A surface W atom (bonded to 10 W, and to Ga and C of the adsorbate; 0.1 Å above the adsorbate-free surface's top heavy atom) beside the adsorbed product of the step GaMe3 → GaMe2* + Me* on bare W(110) surface (surface coverage 0.88 nm⁻²) was studied in PBEsol ΔSCF on r2SCAN+rVV10 geometries (remark: its lab check passed, but had no case like this; the product may have lower forms), where its binding energy of the W 4f7/2 photoemission line (zero at the Fermi level, calibrated using one measured line) equals 31.33 eV and its W 4f7/2 core-level shift with respect to the substrate line equals -0.06 eV.
Within DD-r2SCAN, the point defect Zn$_\text{Sn}$ in rutile SnO$_2$ (space group P4$_2$/mnm, #136) (total magnetic moment 3 μB for q = +1 and 2 μB for q = 0) (remark: the same atoms are lower as another defect) is found to have a ΔQ (+1/0) of 3.37 amu^½ Å and a maximum displacement of any atom between the q = +1 and q = 0 geometries of 0.26 angstrom.